Simulation summary

r2SCAN with HSE06 band edges run on BaGeTeO6 (No. 188), potassium replacing barium finished: (0/−) thermodynamic transition level above the valence band edge = 1.16 eV, (0/−) thermodynamic transition level below the conduction band edge = 3.79 eV
DD-RSH-CAM run on silicon diselenide (SiSe2) (No. 122), boron replacing silicon (remark: further charges may be stable) finished: (0/−) thermodynamic transition level above the valence band edge = 0.86 eV, (0/−) thermodynamic transition level below the conduction band edge = 2.84 eV
HSE06 run on Cu2MgSiTe4 (No. 121), silicon antisite on the magnesium site finished: (2+/+) thermodynamic transition level above the valence band edge = 0.33 eV, (2+/+) thermodynamic transition level below the conduction band edge = 1.23 eV, (+/0) thermodynamic transition level above the valence band edge = 0.53 eV, (+/0) thermodynamic transition level below the conduction band edge = 1.03 eV
r2SCAN with HSE06 band edges run on Sr3InRhO6 (No. 167), fluorine replacing oxygen (remark: further charges may be stable) finished: (+/0) thermodynamic transition level above the valence band edge = 2.30 eV, (+/0) thermodynamic transition level below the conduction band edge = 1.02 eV, (0/−) thermodynamic transition level above the valence band edge = 2.73 eV, (0/−) thermodynamic transition level below the conduction band edge = 0.59 eV
r2SCAN with HSE06 band edges run on scheelite scandium vanadate, oxygen vacancy finished: (2+/+) thermodynamic transition level above the valence band edge = 2.48 eV, (2+/+) thermodynamic transition level below the conduction band edge = 1.50 eV
r²SCAN run on diamond cubic Si (Fd-3m), Au on Si's site next to interstitial Fe finished: (+/0) thermodynamic transition level above the valence band edge = 0.26 eV, (0/−) thermodynamic transition level above the valence band edge = 0.61 eV
r²SCAN run on BN (F-43m), O on N's site next to interstitial H finished: (2+/0) thermodynamic transition level above the valence band edge = 1.92 eV
HSE06 run on ordered Cd0.8Zn0.2Te (No. 160), nitrogen replacing tellurium, site 3a at 0 0 0.95 finished: (0/−) thermodynamic transition level above the valence band edge = 0.06 eV, (0/−) thermodynamic transition level below the conduction band edge = 1.51 eV
HSE06 run on carbon (C) (No. 227), substitutional silicon impurity next to a substitutional silicon impurity finished: (+/0) thermodynamic transition level above the valence band edge = 0.36 eV, (+/0) thermodynamic transition level below the conduction band edge = 4.95 eV, (0/2−) thermodynamic transition level above the valence band edge = 5.14 eV, (0/2−) thermodynamic transition level below the conduction band edge = 0.16 eV
HSE06 run on trigonal lithium niobate, tungsten replacing niobium finished: (+/0) thermodynamic transition level above the valence band edge = 4.17 eV, (+/0) thermodynamic transition level below the conduction band edge = 0.95 eV
r2SCAN+rVV10 with HSE06 band edges run on antimony selenide (Sb2Se3) (No. 12), hydrogen interstitial finished: (+/−) thermodynamic transition level above the valence band edge = 0.56 eV, (+/−) thermodynamic transition level below the conduction band edge = 0.28 eV
DD-RSH-CAM run on Hg2PBrCl (No. 12), bromine vacancy finished: (+/−) thermodynamic transition level above the valence band edge = 2.26 eV, (+/−) thermodynamic transition level below the conduction band edge = 0.27 eV